Calculated properties

Na atom occupying an W site in amorphous W50Si20N30, mean over sites | PBEsol on r²SCAN geometries (remark: not checked against measurements; a learned potential made the glass; some hops differ from the host atom's; only 1 site gave a value; sites were chosen for an easy hop of the host's atom) | vacancy-assisted diffusion activation energy measured from the W self-diffusion value (difference of migration barriers, less the binding to the vacancy) -1.35 eV